Calculated properties

Boltzmann equation in r2SCAN gives Ag2BeSiTe4 (space group I-4) a share of the lattice thermal conductivity that is tunnelling between modes at 300 K by the Boltzmann equation in r2SCAN of 5.85 %, a ratio of the best direction's lattice thermal conductivity to the worst's at 300 K by the Boltzmann equation in r2SCAN of 1.19, a lattice thermal conductivity in its worst direction at 300 K by the Boltzmann equation in r2SCAN of 1.39 W/(m K), a mean width of the phonons, as a share of their frequency, at 300 K by the Boltzmann equation in r2SCAN of 2.73 % and a mean lattice thermal conductivity at 300 K by the Boltzmann equation in r2SCAN of 1.57 W/(m K).
DFT (r2SCAN) predicts that MnSiSm (space group P4/nmm) has a density of 6.38 g/cm³, an energy above competing phases of -56 meV/atom and a states at Fermi level of 0.27 per eV per atom.
DFT (r2SCAN) predicts that cubic perovskite NbO3Sr (space group Pm-3m) has a spin polarisation of the current, negative for the minority spin of 0.00 %, a lowest plasma frequency of any direction of 4.83 eV, a highest plasma frequency of any direction of 4.83 eV, a resistivity times mean free path of 14.7 10⁻¹⁶ Ω m², a resistivity times mean free path, along the best axis of 14.7 10⁻¹⁶ Ω m² and a resistivity times mean free path, along the worst axis of 14.7 10⁻¹⁶ Ω m².
DFT (r2SCAN) predicts that HfN2Zr (space group P4/mmm) has a logarithmic mean energy of the phonons that couple in r2SCAN of 26.0 meV, a London penetration depth without defects in r2SCAN of 30 nm, a coherence length without defects in r2SCAN of 56 nm, a spread of the superconducting gap over the Fermi surface in r2SCAN of 49 % and a product of λ and the phonons' mean square energy in r2SCAN of 1212 meV².
DFT (r2SCAN) predicts that SiZr2 (space group I4/mcm) has a shear modulus of 95 GPa and a Young's modulus of 230 GPa.
DFT (r2SCAN) predicts that K5P2Sb2 (space group C2/m) has a formation energy of -0.55 eV/atom.
HSE06 with spin-orbit coupling gives Hg3BeS4 (space group I-42m) an inversion energy by HSE06 (negative if inverted) of 1.36 eV, a band gap by HSE06 with spin-orbit coupling of 1.35 eV and a topological band gap by HSE06 of 0.00 eV.
Meep, on r2SCAN with the gap of HSE06 predicts that O8SnZr3 (space group P-43m) has a wire-grid extinction ratio at 193 nm of 13.0 dB and a wire-grid transmittance at 193 nm of 13 %.
DFT (r2SCAN) gives the FMnPSr(001) surface (space group P4/nmm) (remark: may be polar) a surface energy of 1.09 J/m2.
an optimally tuned hybrid (PBE-based, with a spin-orbit correction) predicts that zincblende MgSe has a theoretical excess of the least direct gap over the band gap, by the optimally tuned hybrid of 0.00 eV.
derived from AMSET without the carriers' screening of phonons (r2SCAN's bands fitted to HSE06's, with spin-orbit coupling), and from the phonons' Boltzmann equation (r2SCAN) predicts that AgGa2NaO4 (space group P-3m1) (temperature: 900, bands: hse06, carriers: electrons, doping: 19) has a peak figure of merit with electrons at 900 K for the lattice scaled from 300 K of 0.0452.
r2SCAN+U+rVV10 gives 3R-AgFeO2 a bulk modulus of 154 GPa.
r2SCAN+rVV10 predicts that As2CdSn2 (space group R-3m) has a formation energy of 0.03 eV/atom.
r2SCAN+U gives Mn2O8V3 (space group C2/m) a net magnetic moment of 0.00 μB/atom.
r2SCAN with independent particles and G0W0's gap predicts that As3KSi3 (space group Pbam) has a spread of the onset of absorption between polarisations of 0.21 eV, an electronic permittivity by independent particles of 7.61, a limiting solar efficiency of a film 500 nm thick of 12.0 % and an absorption coefficient at 589 nm of 0.00 per μm.
Meep, on r2SCAN+rVV10 predicts that Ca2LaZn (space group I4/mmm) has a contrast of the mask's dense lines of 93.9 % and a mask's difference in best focus between two pitches of 12.3 nm.
DFT (r2SCAN) gives the (11-20) surface of β-Si3N4 (space group P63/m) an ionization energy of 5.22 eV.
DFT (r2SCAN) gives BaO6SnSrZr (space group F-43m) a volume of 14.1 Å³/atom.
DFT (r2SCAN) gives EuO4V (space group I41/amd) (remark: the magnetic order is undecided) a largest atomic moment of 5.93 μB, a magnetisation of 0.84 T and a lead of parallel spins over the best other order of 0.0 meV per magnetic atom.
DFT (r2SCAN) gives Mg2Ge3O8 (space group C2/m) a theoretical least direct gap of 4.39 eV.
r2SCAN+rVV10 gives MgHg2ZnSe4 (space group I-4) a formation energy of -0.67 eV/atom.
DFT (r2SCAN) predicts that Rh6Si4Tm (space group P-6m2) has a resistivity at 300 K of a square wire 8 nm wide in r2SCAN, with any correction for spin-orbit coupling of 45.7 μΩ cm, a Drude lifetime of the electrons at 300 K in r2SCAN, with any correction for spin-orbit coupling of 17.0 fs, a phonon-limited resistivity at 77 K by Ziman's formula in r2SCAN, with any correction for spin-orbit coupling of 3.27 μΩ cm, a plasma energy in r2SCAN, with any correction for spin-orbit coupling of 3.45 eV, a rise of the phonon-limited resistivity with temperature at 300 K in r2SCAN, with any correction for spin-orbit coupling of 0.379 % per K and a ratio of the highest to the lowest resistivity by direction in r2SCAN, with any correction for spin-orbit coupling of 1.14.
DFT (r2SCAN) predicts that Mg2Pd3Sb (space group P-3m1) has a bulk modulus of 115 GPa.
r2SCAN+U+rVV10 predicts that GeO3Zr (space group R-3) has a bulk modulus of 43 GPa.
r2SCAN+rVV10 predicts that the CuAu-I ordered As2GaIn(100) surface has a surface energy of 0.75 J/m2.
r2SCAN+rVV10 gives CTaV (space group P3m1) a shear modulus of 127 GPa and a Young's modulus of 327 GPa.
Boltzmann equation in the hybrid HSE06 gives chalcopyrite As2BeGe a share of the lattice thermal conductivity that is tunnelling between modes at 300 K by the Boltzmann equation in HSE06 of 0.29 %, a ratio of the best direction's lattice thermal conductivity to the worst's at 300 K by the Boltzmann equation in HSE06 of 1.02, a lattice thermal conductivity in its worst direction at 300 K by the Boltzmann equation in HSE06 of 49.87 W/(m K), a mean width of the phonons, as a share of their frequency, at 300 K by the Boltzmann equation in HSE06 of 0.23 %, a mean lattice thermal conductivity at 300 K by the Boltzmann equation in HSE06 of 50.60 W/(m K) and a mean lattice thermal conductivity in HSE06 at 300 K in grains of 20 nm of 5.75 W/(m K).
the Bethe-Salpeter equation for an X-ray absorption spectrum (on r2SCAN's bands) gives As4BeSn2Zn (space group I-4) a cross-section at the first peak of the Be K edge by the Bethe-Salpeter equation of 2.80 Mb.
DFT (r2SCAN) predicts that the (010) surface of ZnBe2Te3 (space group Cc) has a surface energy of 0.38 J/m2.
DFT (r2SCAN) gives GaSi3Ti2 (space group Amm2) a net magnetic moment of 0.00 μB/atom.
DFT (r2SCAN) predicts that CuSbTe (space group Pmn21) has a density of 7.17 g/cm³, an energy above competing phases of 93 meV/atom, a cohesive energy of 2.89 eV/atom and a states at Fermi level of 0.36 per eV per atom.
DFT (r2SCAN) predicts that Y2Zr2N3 (space group R-3m) (remark: the magnetic order is undecided) has a net magnetic moment of 0.04 μB/atom.